Calculated properties

- ZrVCo [Imma]: DFT-r2SCAN states at the Fermi level per eV per atom of its element (Zr 4d) 0.66, states at the Fermi level per eV per atom of its element (V 3d) 1.01, states at the Fermi level per eV per atom of its element (Co 3d) 0.64